crystal  symmetry  case  method  formation energy E<sub>f</sub> of the most favorable swap defect between two different elements [eV]
orthorhombic Ag<sub>2</sub>PbGeS<sub>4</sub>  Ama2, orthorhombic  -  DFT (r2SCAN)  0.66
Ni13Zn3  I4/mmm  elements: metals  DFT (r2SCAN)  0.12
orthorhombic Ca<sub>5</sub>In<sub>2</sub>Sb<sub>6</sub>  Pbam, orthorhombic  -  DFT (r2SCAN)  1.98
rhombohedral Fe<sub>6</sub>CoAl  R3m, rhombohedral  elements: metals  DFT (r2SCAN)  -0.07